[r2SCAN+rVV10] ZrF4(100) in the β phase, top Zr atom (originally bonded to 6 F) carrying 4 acac (the surface has 4 F fewer), periodic surface cell, 1.54 nm² in area (remark: a state may be metastable; crowded by its periodic images): net Bader charge on the Zr atom = 2.77 e, summed ligand Bader charge = -2.37 e, Δz(Zr), outward positive = 1.75 Å, length of the shortest bond between Zr and a surface atom = 2.16 Å, number of remaining Zr–surface bonds = 2
[r2SCAN+rVV10] F-covered monoclinic ZrO2(-111), 18.0 F atoms/nm², top Zr atom (originally bonded to already come out onto the surface, 6.4 Å from its site, and has 6 F) carrying 1 NMe2 (the surface has 1 F fewer), 1.33 nm² cell of a rebuilt version of the surface (remark: includes a rearrangement of the surface; the surface has many rebuilt forms, and lower ones may exist; the surface is metastable, as it has a lower form): net Bader charge on the Zr atom = 2.67 e, summed ligand Bader charge = -0.40 e, Δz(Zr), outward positive = -0.50 Å, length of the shortest bond between Zr and a surface atom = 2.12 Å, number of remaining Zr–surface bonds = 4